First-principles data

Within PET-OMAD-S+D3(BJ) (machine-learned potential), the (001) surface of cubic RbBH4 [F-43m] (7.0-Å-thick slab) is found to have a surface formation energy of 0.2 J m-2.